Formula	Space group	Functional	Total magnetic moment per atom [μ_B/atom]
trigonal YGdO$_{3}$	P3m1	HSE03	1.4